First-principles data

Calculations on the etch step (*Si)(*SiH)2Si(OH) + HF(g) → (*SiH)2SiF(OH) + *SiH (HF breaking the Si-Si back bond) on H-terminated Si(110) (one H per surface Si atom) (simulation cell of 1.25 nm²) with transition-state theory on HSE06-D3(BJ)//r2SCAN+rVV10 with a CCSD(T) cluster correction (remark: r2SCAN+rVV10 missed its lab check on barriers) yield a log10 of the reaction rate per free site in s⁻¹ from the gas phase at 1 Torr and 25 °C of -27.9, a log10 of the reaction rate per free site in s⁻¹ from the gas phase at 1 Torr and 250 °C of -14.5, a log10 of the reaction rate per free site in s⁻¹ from the gas phase at 1 Torr and 600 °C of -7.3, a log10 of the forward rate constant (s⁻¹) at 25 °C, starting from the adsorbed reactant of -24.3, a log10 of the forward rate constant (s⁻¹) at 250 °C, starting from the adsorbed reactant of -8.4 and a log10 of the forward rate constant (s⁻¹) at 600 °C, starting from the adsorbed reactant of 0.0.